| Compound | Space group | Functional | Vibrational free energy (50 K) [meV/atom] | Vibrational free energy (100 K) [meV/atom] | Vibrational free energy (200 K) [meV/atom] | Vibrational free energy (298 K) [meV/atom] | Vibrational free energy (600 K) [meV/atom] | Vibrational free energy (1000 K) [meV/atom] |
|---|---|---|---|---|---|---|---|---|
| Tl4V2O7 | P-3m1 | DFT-r2SCAN | 51 | 44 | 22 | -10 | -144 | -379 |
| BaAg6O4 (barium silver oxide) | No. 52 | DFT-r2SCAN | 35 | 29 | 4 | -30 | -176 | -427 |